DFT results

Formula	System	Functional	Remark	Mean tilt of the tails from the surface normal [degrees]
clean (101) facet of anatase-phase TiO₂	ordered monolayer of the carboxylic acid C19H38O2 (R-COOH → RCOO* + H*, R = octadecyl, H* on a surface anion), packing density 3.45 molecules/nm², 2 per supercell	rev-vdW-DF2	this kind of calculation missed its lab check; such tilts were far too large	53
clean cobalt (0001) surface	ordered monolayer of the carboxylic acid C12H24O2 (R-COOH → RCOO* + ½ H2, R = undecyl), packing density 5.44 molecules/nm², 2 per supercell	rev-vdW-DF2	this kind of calculation missed its lab check; such tilts were far too large	21.5
bare Ta(110)	ordered monolayer of the phosphonic acid C18H39O3P (R-PO(OH)2 → RPO3H* + ½ H2, R = octadecyl), 5.21 molecules per nm², 2 per cell	rev-vdW-DF2	this kind of calculation missed its lab check; such tilts were far too large	23
α-Al₂O₃(0001) hydroxylated to 15.3 bridge-bonded OH per nm²	ordered monolayer of the silanetriol C6H8O3Si (O-H* + R-Si(OH)3 → O-Si(OH)2R* + H2O, R = phenyl), packing density 5.11 molecules/nm², 2 per supercell	rev-vdW-DF2	this kind of calculation missed its lab check; such tilts were far too large; the silanes aren't cross-linked	13